{"formula": "Li6CTe", "sg": "P-6m2", "xc": "PBE+rVV10L", "remark": "doubtful: it includes the strain energy of another functional's geometry", "formation energy [eV per atom]": -0.12}
{"formula": "GaAlN2", "sg": "P3m1", "case": "P3m1-type order, 33% pairs of dissimilar atoms", "xc": "PET-OMat-S (machine-learned potential)", "formation energy [eV per atom]": -0.99}
{"formula": "B2NSb", "sg": "P-6m2", "xc": "PET-MAD-S 1.6 (machine-learned potential)", "remark": "doubtful: it includes the strain energy of another functional's geometry", "formation energy [eV per atom]": 1.63}
{"formula": "InB3P4", "sg": "P-43m", "xc": "RPBE+D3", "formation energy [eV per atom]": 0.01}
{"formula": "Pt3Zn3GaSn", "sg": "Amm2", "xc": "GGA-PBEsol", "remark": "doubtful: it includes the strain energy of another functional's geometry", "formation energy [eV per atom]": -0.35}
{"formula": "SiTe2", "case": "sheet", "xc": "SevenNet-l3i5 (machine-learned potential)", "formation energy [eV per atom]": 0.03}
{"formula": "GaInPSb", "sg": "Pmm2", "xc": "PET-OMAD-S (machine-learned potential)", "formation energy [eV per atom]": -0.13}
{"formula": "Y2F3Cl3", "sg": "P-6m2", "xc": "r²SCAN+rVV10", "formation energy [eV per atom]": -3.19}
{"formula": "Ge4STe3", "sg": "Pm", "xc": "optB88-vdW", "remark": "doubtful: it includes the strain energy of another functional's geometry", "formation energy [eV per atom]": -0.16}
{"formula": "Hf3Al3C5", "sg": "P6_3/mmc", "xc": "GGA-PBEsol", "formation energy [eV per atom]": -0.62}
{"formula": "GaScN2", "sg": "P3m1", "xc": "GGA-PBEsol", "formation energy [eV per atom]": -1.16}
{"formula": "WHf3Se2Te6", "sg": "P3m1", "xc": "PET-MAD-S 1.6 (machine-learned potential)", "remark": "doubtful: it includes the strain energy of another functional's geometry", "formation energy [eV per atom]": -0.71}
{"formula": "GaAlP2", "sg": "P-4m2", "xc": "r2SCAN meta-GGA", "remark": "doubtful: it includes the strain energy of another functional's geometry", "formation energy [eV per atom]": -0.63}
{"formula": "Ga4Al2Sb2PN3", "sg": "Pm", "xc": "r²SCAN+SOC", "remark": "doubtful: it includes the strain energy of another functional's geometry", "formation energy [eV per atom]": -0.27}
{"formula": "Ca2SnPbO6", "sg": "Fm-3m", "xc": "WC", "remark": "doubtful: it includes the strain energy of another functional's geometry", "formation energy [eV per atom]": -1.84}
{"formula": "CoIrSi2", "sg": "P4/mmm", "xc": "GGA-PBEsol", "formation energy [eV per atom]": -0.46}
{"formula": "Pd2CuSn", "sg": "P-6m2", "xc": "GGA-PBEsol", "formation energy [eV per atom]": -0.14}
{"formula": "KTlO2", "sg": "Fd-3m", "xc": "GGA-PBEsol", "formation energy [eV per atom]": -0.60}
{"formula": "In3GaTe4", "sg": "I422", "xc": "GGA-PBE", "remark": "doubtful: it includes the strain energy of another functional's geometry", "formation energy [eV per atom]": -0.25}
{"formula": "MnFePtCo9", "sg": "P3m1", "xc": "PET-OMat-S (machine-learned potential)", "formation energy [eV per atom]": 0.02}
{"formula": "Sc2GaAlO6", "sg": "P-6m2", "xc": "SCAN", "remark": "doubtful: it includes the strain energy of another functional's geometry", "formation energy [eV per atom]": -3.33}
{"formula": "monoclinic KO3Cl", "xc": "PBEsol+D3", "formation energy [eV per atom]": -1.03, "lab value": "formation enthalpy -95.1 kcal/mol (single crystal, 298 K)"}
{"formula": "NaMnNO4", "sg": "Pnma", "xc": "PBE+U", "formation energy [eV per atom]": -1.25}
{"formula": "Eu3Ni4Ga4", "sg": "I-43m", "xc": "PBE+U", "formation energy [eV per atom]": -0.44}